[r²SCAN] NaGaSe2 (I-42d): conduction-band effective mass = 0.24 m₀
[GGA-PBE] ordered Hf0.25Ti0.75O2 (C2/m), [001] axis strained uniaxially by -1.5% (remark: doubtful): conduction-band effective mass = 0.95 m₀
[LDA] ScN (P63/mmc), +1.12% shear strain between [0001] and [1-100] (remark: doubtful: the gap is so narrow that the bands may be inverted): conduction-band effective mass = 0.31 m₀
[LDA] LiGaO2 (P4/mmm), -0.8% uniaxial strain along [001]: conduction-band effective mass = 0.21 m₀
[r²SCAN+rVV10] ordered Sn0.625Ge0.375O (Imm2), (001)-plane biaxial strain: +0.75%: conduction-band effective mass = 0.26 m₀
[GGA-PBE] CrMo3O12 (Pm): conduction-band effective mass = 1.63 m₀
[LDA] InScZnO4 (R3m), (0001)-plane biaxial strain: +1%: conduction-band effective mass = 0.26 m₀
[GGA-PBEsol] MgCdSn2O6 (R3), +2% uniaxial strain along [1-100], other dimensions held: conduction-band effective mass = 0.22 m₀
[rev-vdW-DF2] SnSi2 (Imm2), +3.38% shear deformation between [010] and [001] (remark: doubtful: the k-points may have missed a band edge, or a crossing of bands): conduction-band effective mass = 0.20 m₀
[GFN1-xTB (tight binding)] ordered W0.25Mo0.75S1.5Se0.5 (Cm) (remark: doubtful: it relaxed to a cell whose proportions differ from the given one's by over 8%): conduction-band effective mass = 0.89 m₀
[GGA-PBEsol] Ca2TiSnO6 (P4/mmm) (remark: doubtful): conduction-band effective mass = 0.63 m₀
[MS2] CsLuC2O6 (C2/c), P = 20 GPa: conduction-band effective mass = 1.46 m₀
[GGA-PBEsol] GeSi2O6 (C2/c): conduction-band effective mass = 0.50 m₀
[rSCAN] ordered ScIn0.5Ga0.5O3 (P-3m1), (0001)-plane biaxial strain: +1.6%: conduction-band effective mass = 0.31 m₀
[PW91] MgZn2O3 (P63mc): conduction-band effective mass = 0.22 m₀
[r²SCAN] Ba4Y2ScSbSe10 (Cm): conduction-band effective mass = 0.50 m₀
[GGA-PBE] TiSi2C3 (P3m1), [0001] axis strained uniaxially by +1% (remark: doubtful: the k-points may have missed a band edge, or a crossing of bands): conduction-band effective mass = 1.12 m₀
[SCAN] rhombohedral LN (R3c), +1.5% (0001) biaxial strain, out-of-plane dimension fixed (remark: doubtful): conduction-band effective mass = 1.10 m₀
[GGA-PBE] yavapaiite-type BaSnP2O8, [001] axis strained uniaxially by +1.6%: conduction-band effective mass = 0.70 m₀
[GFN1-xTB (tight binding)] AlB3N4 (Pmm2), P = 0.5 GPa (remark: doubtful: it relaxed to a cell whose proportions differ from the given one's by over 8%): conduction-band effective mass = 1.35 m₀
[PBE+D3(BJ)] InGa2P3 (R3): conduction-band effective mass = 0.12 m₀
[GGA-PBEsol] HfGeSi2O8 (C2): conduction-band effective mass = 0.62 m₀
[GGA-PBE] ordered In0.25Ga0.25Al0.5N (P-4m2): conduction-band effective mass = 0.19 m₀
[LDA] Hf3Si5C8 (P-4): conduction-band effective mass = 0.47 m₀